* tetragonal CrWB$_2$ (space group I4$_1$md): SevenNet-0 (machine-learned potential) formation energy referenced to the I41/amd phases of CrB and WB 5.296 meV per atom